| Crystal | Space group | Functional | Result |
|---|---|---|---|
| Sc₄Co₇Sb₄ | P-43m, no. 215 | r²SCAN | density ρ 7.69 g cm⁻³; E_hull (compound itself excluded from the hull) 149 meV atom⁻¹; cohesive energy per atom 4.41 eV atom⁻¹; DOS at E_F 0.33 per eV per atom |
| ScIrAl₂ | Cmcm, no. 63 | r²SCAN | density ρ 7.03 g cm⁻³; E_hull (compound itself excluded from the hull) 75 meV atom⁻¹; cohesive energy per atom 5.49 eV atom⁻¹; DOS at E_F 0.56 per eV per atom |
| CdTeI₆ | R3, no. 146 | r2SCAN+rVV10 | density ρ 5.26 g cm⁻³; E_hull (compound itself excluded from the hull) 3 meV atom⁻¹; cohesive energy per atom 1.91 eV atom⁻¹ |
| Pd₃SnGeSb | Pnma, no. 62 | r²SCAN | density ρ 9.27 g cm⁻³; E_hull (compound itself excluded from the hull) 57 meV atom⁻¹; cohesive energy per atom 4.05 eV atom⁻¹; DOS at E_F 0.33 per eV per atom |